crystal, symmetry, theory, remark, "E_mix (ref. Ti2Co2Cu and Nb2Co2Cu, both P4/mbm) [meV/atom]"
TiNbCo2Cu, #26, DFT-r2SCAN, doubtful: the cell and its end members may not have kept one structure, 5.788